Calculated properties

At the ωB97M-V//ωB97X-D3(BJ) level, the gas-phase proton-transfer reaction MoCl$_{5}$ + HI → MoCl$_{4}$I + HCl shows a quantum tunnelling correction factor at 100 °C from the Eckart model for the highest transition state of 1.2, a quantum tunnelling correction factor at 200 °C from the Eckart model for the highest transition state of 1.1, a quantum tunnelling correction factor at 300 °C from the Eckart model for the highest transition state of 1.1 and a quantum tunnelling correction factor at 400 °C from the Eckart model for the highest transition state of 1.1.
According to ωB97M-V//ωB97X-D3(BJ), the gas-phase ligand exchange SiHCl3 + SiH2I2 → SiHCl2I + SiH2ClI has a quantum tunnelling correction factor at 100 °C from the Eckart model for the highest transition state of 1, a quantum tunnelling correction factor at 200 °C from the Eckart model for the highest transition state of 1, a quantum tunnelling correction factor at 300 °C from the Eckart model for the highest transition state of 1 and a quantum tunnelling correction factor at 400 °C from the Eckart model for the highest transition state of 1.
According to ωB97M-V//ωB97X-D3(BJ), the gas-phase ligand exchange RhH(CO)4 + SiH2Cl2 → RhCl(CO)4 + SiH3Cl has a quantum tunnelling correction factor at 100 °C from the Eckart model for the highest transition state of 1, a quantum tunnelling correction factor at 200 °C from the Eckart model for the highest transition state of 1, a quantum tunnelling correction factor at 300 °C from the Eckart model for the highest transition state of 1 and a quantum tunnelling correction factor at 400 °C from the Eckart model for the highest transition state of 1.
According to ωB97M-V//ωB97X-D3(BJ), the gas-phase reaction CH3CH2SH + SiH(OSiH3)3 → H2 + Si(OSiH3)3(SCH2CH3) (second reactant: a molecular model of a hydride; surface modeled: silica) has a quantum tunnelling correction factor at 100 °C from the Eckart model for the highest transition state of 3.9, a quantum tunnelling correction factor at 200 °C from the Eckart model for the highest transition state of 2.1, a quantum tunnelling correction factor at 300 °C from the Eckart model for the highest transition state of 1.6 and a quantum tunnelling correction factor at 400 °C from the Eckart model for the highest transition state of 1.4.